Calculated properties

At the r²SCAN+rVV10 level, AsGa₃Se₂Te (Cm) shows a shear modulus of 28 GPa and a Young's modulus of 70 GPa.
According to r²SCAN+rVV10, TlPd2Se3 (P-3m1) has a shear modulus of 19 GPa and a Young's modulus of 49 GPa.
At the r²SCAN level, C₃OTi₄ (R3̄m) shows a shear modulus of 163 GPa and a Young's modulus of 400 GPa.
According to r²SCAN+rVV10, GaSe₃Si (R3̄) has a shear modulus of 20 GPa and a Young's modulus of 51 GPa.
At the r²SCAN+U level, F₈NiY₂ (C2/m) shows a shear modulus of 41 GPa and a Young's modulus of 107 GPa.
According to r²SCAN+rVV10, Bi24IrTe23Se24 (Cm) has a shear modulus of 12 GPa and a Young's modulus of 31 GPa.
At the r²SCAN+rVV10 level, Nb₃Si₂ (P4/mbm) shows a shear modulus of 124 GPa and a Young's modulus of 310 GPa.
According to r²SCAN, orthorhombic GeN₂Zn (Pna2₁) has a shear modulus of 104 GPa and a Young's modulus of 262 GPa.